Task: estimate the ωB97X-D3(BJ) result for the gas-phase oxidative addition Ru(acac)2(CO) + HI → RuH(acac)2I(CO) (acac: acetylacetonate).
Answer: entropy of the singlet transition state for step 1 of 2 relative to the separated reactants at 298 K and 1 bar -136.6 J/(mol K) and zero-point part of the activation enthalpy with respect to the separated reactants in step 1 of the 2-step singlet mechanism 1.9 kJ mol⁻¹